DFT results

HSE12 gives a (0001) film of Ni2Sn3 (about 11 Å thick, with Pd for the outermost Ni) a work function Φ of 4.0 eV.
DFT (PBEsol) gives the (101̄0) face of Zr₃CuAl₃Si₂ (P6̄2m) (11.6 Å thick layer) a work function Φ of 3.6 eV.
DFT (PBEsol) predicts that a (100) film of W5Mo4 (about 9 Å thick) has a work function Φ of 4.2 eV.
DFT-LDA predicts that the (110) face of V₃Mo₂Rh (P4/mmm) (6.4 Å thick layer) has a work function Φ of 4.6 eV.
r2SCAN+SOC predicts that the (010) surface of Ca2PtAu (Amm2) (5.8 Å film) has a work function Φ of 3.1 eV.
r2SCAN+D4 predicts that the (100) face of LaInO (P4/nmm) (8.1 Å thick layer) has a work function Φ of 2.8 eV.
DFT (PBEsol) gives the (010) surface of SrRh2B2 (Fddd) (4.7 Å film) a work function Φ of 3.8 eV.
HSE06 hybrid DFT gives the (100) surface of Ag3Cu (P4/nmm) (5.7 Å film) a work function Φ of 4.1 eV.
DFT-LDA predicts that the (110) face of MoRh (P4/mmm) (11.5 Å thick layer) has a work function Φ of 4.8 eV.
OFR2 gives the (010) face of Sr₂ZnAl₃ (Cm) (9.4 Å thick layer) a work function Φ of 3.4 eV.
rVV10 predicts that a two-dimensional structure of TaMoS₃Se (Cm) (number of layers: 2) (remark: doubtful) has a work function Φ of 5.9 eV.
HSE12 predicts that the (112̄0) face of 211 MAX phase Hf₂AlC (8.1 Å thick layer) has a work function Φ of 3.1 eV.
vdW-DF3-opt2 gives the (100) face of SrNiAgGe (P4/nmm) (5.9 Å thick layer) a work function Φ of 3.1 eV.
DFT-LDA predicts that the (110) face of Zr₂VN₂ (C2/m) (4.1 Å thick layer) has a work function Φ of 2.4 eV.
DFT (PBEsol) gives the (0001) face of Ti₂W₃ (R3̄m) (9.1 Å thick layer) a work function Φ of 3.6 eV.
r2SCAN meta-GGA predicts that the (100) face of LaRhGa (P4/nmm) (4.3 Å thick layer) has a work function Φ of 3.3 eV.